Computed values

DLPNO-CCSD(T)/CBS//B3LYP-D4 plus ωB97M-V/SMD solvation run on wet-etch step in which aqueous HF₂⁻ breaks the Si-H bond of the silicon model cluster SiH(SiH₃)₂-H, associative pathway, 3 additional explicit waters, etchant concentration 1 mol/L (remark: this method missed its lab check) finished: maximum Gibbs energy rise from the reactants or any minimum to a later transition state at 25 °C = 87.4 kJ/mol, log10 of the pseudo-first-order Eyring rate constant per bond in s⁻¹ at 25 °C and 1 mol/L etchant = -2.5
rev-vdW-DF2 run on H loss from CH₃CH₂CH₃* to give CH₃CH₂CH₂* and H* on Si-terminated C49-TiSi₂(021) (a axis shortest, b axis longest) (remark: this method missed its lab check) finished: ETS − EIS, with the adsorbed reactant as initial state = 1.52 eV, energy of the activated complex relative to the reactant in the gas phase = 1.24 eV
PBEsol (partly with r²SCAN force constants) + T-matrix and Boltzmann transport run on 2H-AlN, lithium interstitial (Liᵢ), direction-averaged, defect charge +1, carrier-phonon scattering not included (remark: the same calculation in r2SCAN missed its lab check on dopants that give free carriers; the defect's scattering is probably a little low) finished: critical defect concentration for a 10% drop in κL at 300 K = 1.9e+19 cm⁻³, critical defect concentration for a 50% drop in κL at 300 K = 3.3e+20 cm⁻³
PBEsol ΔSCF on r²SCAN+rVV10 geometries run on a-InGaZnO₄ functionalized with OH at 6.9 groups/nm², N atom (in C6H18HfN3; bonded to 2 C and Hf, and to Ga of the surface) of the adsorbed product of the step O-H* + Hf(NMe2)4 → O-Hf(NMe2)3* + HNMe2, coverage 0.86 × 10¹⁴ cm⁻² (remark: its lab check passed, but had no case like this; one small patch, and a learned potential made the glass; the surface is metastable, as it has a lower form; the product may have lower forms) finished: N 1s XPS binding energy referred to the vacuum level of the surface before adsorption and calibrated to a single measured peak = 403.51 eV
RPBE run on Nb4 cluster on Cu(111), lowest total energy among the structures sampled, no cluster-surface reaction (remark: the same calculation in r2SCAN+rVV10 missed its lab check) finished: Eb = [n E_adatom/slab − E_cluster/slab − (n − 1) E_slab]/n = 1.89 eV, dissociation energy for loss of one atom as an isolated adatom = 2.54 eV, ΔE per atom relative to bulk metal = 1.53 eV, cohesive energy per atom of the adsorbed cluster, including its bonding to the surface, vs. free atoms (positive = bound) = 4.85 eV, fragmentation energy into adsorbed clusters of 2 and 2 atoms = 2.25 eV
HSE06-D3(BJ)//r²SCAN+rVV10 run on (NH₂ + H)/Si(100)-(2×1) (1 NH₂ and 1 H per dimer, all NH₂ on the same side of the row), reaction Si-H* + SiMe3(NMe2) → Si-SiMe3* + HNMe2 (SiMe3(NMe2) = (dimethylamino)trimethylsilane), lateral cell area: 1.18 nm² (remark: not checked against measurements) finished: ΔE_rxn (separated reactants → adsorbed products) = -0.54 eV, overall reaction energy, separated reactants to separated products = -0.14 eV, desorption energy E_des of the gas-phase product = 0.41 eV
r²SCAN+rVV10 run on W(110) with 3.5 O per nm² on its terrace, etch step *WO2 + *O → WO3(g) (the W is an adatom, and takes O from the terrace), 1.13 nm² cell finished: Bader charge of the reacting O atom in the activated complex = -1.15 e
HISS run on Si2N2O (space group Cmc21), vacancy of N, net spin 1 μB at charge 0 and 0 μB at charge -1 (remark: the same atoms are lower as another defect) finished: ΔQ (0/-1) = 2.10 amu^½ Å, maximum displacement of any atom between the q = 0 and q = -1 geometries = 0.25 Å
ωB97X-D3(BJ) run on gaseous CrO2Cl2⁺, doublet, rearranged, cation of: dichlorodioxochromium finished: zero-point energy EZP = 0.265 eV, lowest harmonic vibrational frequency = 78 cm-1, highest harmonic vibrational frequency = 1214 cm-1
r²SCAN+rVV10 run on Gd–Ce co-doped polar o-phase Hf₀.₅Zr₀.₅O₂ (Pca2_1) with Gd on 6.25% and Ce on 3.12% of cation sites, compensated by vacancies on 1.56% of O sites, fully relaxed, one Zr₁₅Hf₁₄Gd₂CeO₆₃ special quasirandom structure (SQS), single-domain, x_1 along the long axis and x_3 along P, with P referenced to fluorite (remark: not checked against measurements) finished: second-order elastic constant C11 = 365 GPa, second-order elastic constant C22 = 379 GPa, second-order elastic constant C33 = 375 GPa, second-order elastic constant C23 = 127 GPa, second-order elastic constant C13 = 119 GPa, second-order elastic constant C12 = 147 GPa
r²SCAN+rVV10 run on a single W adatom on Mo(110) with Ni in a quarter of its top layer (remark: this method missed its lab check on metal adatoms; the program warned about an electronic state; the added element's arrangement is assumed) finished: Eb of the adatom relative to the free atom (negative = bound) = -6.756 eV
r²SCAN ΔSCF on r²SCAN+rVV10 geometries run on bare (100)-oriented germanium surface with asymmetric dimers in a primitive (2×2) pattern, O atom (bonded to 3 Ge of the surface) of reacted O2 (split into 2 × O (on Ge)), coverage 0.78 × 10¹⁴ cm⁻² (remark: not checked against measurements; other products may be lower) finished: O 1s core-level shift with respect to O bound to 2 H atoms in gaseous H₂O = -4.39 eV, initial-state contribution to the oxygen 1s chemical shift from oxygen with 2 bonded hydrogen neighbours in H₂O vapour = 0.84 eV, final-state effect on the O 1s core-electron binding energy shift from O bonded to 2 H in gaseous H₂O = -5.23 eV
r²SCAN run on Mn at the Rh(111)/TaN(0001) coincidence interface with Ta-terminated WC-type TaN, one solute atom per 1.00 nm², with TaN strained 1.5% and 1.5% to fit a 16:13 surface-cell match at 13.9° rotation (remark: not checked against measurements; an idealized interface, with no sites tried inside the TaN; the host has moments that may be an artifact; the conductor would break within itself first) finished: solute segregation energy to the free Rh fracture surface relative to a substitutional site in bulk Rh (negative if bound) = -0.30 eV
RPBE//rev-vdW-DF2 run on reaction Mo((CH3)3CN)2(N(CH3)2)2(NH)* → Mo((CH3)3CN)2(HN(CH3)2)(N(CH3)2)N* on Mo/N-terminated β-Mo2N(001) (remark: this method puts whole depositions too far uphill) finished: surface reaction energy ΔE, each adsorbate in its own cell = 0.28 eV
r²SCAN+rVV10//rev-vdW-DF2 run on loss of one O atom from adsorbed CCO to the Ru(101̄1) surface, leaving C2* and O* (remark: the same calculation in rev-vdW-DF2 missed its lab check) finished: ETS − EIS, with the adsorbed reactant as initial state = 1.46 eV
r²SCAN+rVV10 run on amorphous SiO₂ with 4.1 OH per 100 Å² of surface, reaction O-[C4H12NSi]* + HfCp(NMe2)3 → O-Hf(C5H5)(NMe2)2* + [C4H12NSi]NMe2 (HfCp(NMe2)3 = (cyclopentadienyl)tris(dimethylamido)hafnium) at a full inhibitor layer of bis(dimethylamino)dimethylsilane (bound by SiMe2(NMe2)2 + H* → SiC4H12N* + C2H7N; 2.1 per nm²), less one molecule per cell,, lateral cell area: 1.45 nm² (remark: one patch of a glass that a learned potential made; the reference layer relaxed to a lower form; the slab has a lower form) finished: reacting Si–N bond distance at the saddle point = 2.28 Å, reacting Hf–O bond distance at the saddle point = 3.23 Å, reacting Si–O bond distance at the saddle point = 1.77 Å, reacting Hf–N bond distance at the saddle point = 2.24 Å